[LAK on r²SCAN geometries] amorphous InGaZnO4 of low density (4.75 g/cm³), In atom (bonded to 6 O; 2.83 Å from the defect) at interstitial H (charge +1; as a hydroxyl; nearest metals Zn at 2.5 Å, In at 2.6 Å, Zn at 2.6 Å, In at 2.8 Å and In at 3.0 Å) (remark: such values missed their lab check, which had only other elements; a learned potential made the glass): ¹¹⁵In quadrupole coupling C_Q (eQV_zz/h) = 130 MHz
[HSE06 on r²SCAN geometries] amorphous multicomponent oxide with In, Ga and Zn cations in a mole ratio of 2:1:1, In atom (bonded to 6 O; 3.80 Å from the defect) at interstitial H (charge +1; as a hydroxyl; nearest metals Zn at 2.5 Å, In at 2.7 Å, In at 2.8 Å, In at 3.2 Å and In at 3.2 Å) (remark: such values missed their lab check, which had only other elements; a learned potential made the glass): ¹¹⁵In quadrupole coupling C_Q (eQV_zz/h) = -253 MHz